Simulation summary

We ran r²SCAN with semicore states on a Zn atom (bonded to 4 O at 1.89 to 2.05 Å) (the higher in coupling of 2 such) in low-density a-InGaZnO4 (ρ = 5.24 g/cm³) (pristine, quenched model 1) (remark: such values missed their lab check; a learned potential made the glass) and found that its QCC C_Q for Zn-67 is 23.5 MHz.